Computed values

| Compound | System | Functional | Remark | Tensile surface stress along the 5.23 Å in-plane lattice vector (compression negative) [N/m] | Surface stress component perpendicular to the 5.23 Å axis (positive in tension) [N/m] | Magnitude of the surface stress fxy (x along the 5.23 Å cell edge) [N/m] |
|---|---|---|---|---|---|---|
| a free-standing (100) film of 6 cation layers cut from monoclinic (P21/c) ZrO2 | with 3 H2O taken up on each face per 28 Å² cell | r2SCAN+rVV10 | not checked against measurements | -0.70 | 0.86 | 0.00 |
| 5-cation-layer free-standing (110) slab of α-PbO2-structured SnO2 (Pbcn) | Miller indices referred to a 4.7 × 5.7 × 5.2 Å cell, clean surface | r2SCAN+rVV10 | not checked against measurements | -1.67 | -0.95 | 0.00 |